First-principles data

Co in Fm-3m, A step (close-packed, with a square microfacet) on the (111) surface, unreconstructed, one layer high, from the vicinal (557) surface with terraces 12.0 Å wide by GGA-PBEsol (remark: the same calculation in r2SCAN+rVV10 missed its lab check) → step formation energy E_step per unit cell along the step 529 meV, step formation energy β per unit length 216.0 meV/Å
TiN in Fm-3m, cubic, step B, running along a close-packed row and exposing a triangular microfacet, on the titanium-terminated (111) surface, unreconstructed, one layer high, from the vicinal (553) surface with terraces 11.2 Å wide, lowest-energy edge termination in PBEsol at midway chemical potentials, whose least coordinated atom is Ti with 3 neighbours, with 0.67 more N atoms per period than the crystal and its terraces would have by RPBE on rescaled PBEsol geometries (remark: the same calculation in r2SCAN+rVV10 missed its lab check; the unreconstructed terrace may be unstable against steps) → step-edge formation energy per repeat (Δμ at the centre of the window between the elemental limits) -539 meV, step formation energy β per unit length (chemical potentials halfway between the elemental limits) -178.1 meV/Å, formation energy per step period at the chemical potential of elemental titanium 484 meV, formation energy per step period at the chemical potential of elemental nitrogen -1562 meV